Simulation summary

Q: What does PBE give for RhBaO3 (P63/mmc)?
A: The calculated density is 6.51 g/cm^3, the cohesion energy is 5.05 eV per atom and the Fermi-level density of states is 0.61 per eV per atom.